Calculations on P-4m2 InGaP2(100) [zincblende (110)] on Pa-3 PtP2(110), fit 2 with r2SCAN+rVV10 yield a work of separation (WoS) of 1.83 J m⁻², a shortest distance across the interface of 2.42 Å and a dipole-induced potential shift at the interface of -0.0292 eV.
Calculations on P6₃/mmc V₂AlC(0001) grown on I4̄2m Zr₃GeO₈(101) with r2SCAN+rVV10 (remark: this method failed a lab check: work of separation) yield a work of separation (WoS) of 2.62 J m⁻².